Simulation summary

orthorhombic Hf₂Rh₅As (space group Pbam) was studied in DFT-r2SCAN, where its absorption cross section per unit volume of a small sphere in water from 400 to 700 nm equals 9.2 μm²/μm³ and its absorption cross section per unit volume of a small sphere in water from 700 to 1350 nm equals 3.1 μm²/μm³.

monoclinic Na₂Cu₂PuSe₄ (space group C2/m) was studied in DFT-r2SCAN, where its 3d-projected electron count per Cu site in the occupied bands equals 9.7, its Cu 3d-band center vs. EF (occupied states) equals -2.27 eV, its 6d-projected electron count per Pu site in the occupied bands equals 2.5, its 5f-projected electron count per Pu site in the occupied bands equals 5.2, its Pu 5f-band center vs. EF (occupied states) equals -1.53 eV and its 4p-projected electron count per Se site in the occupied bands equals 4.7.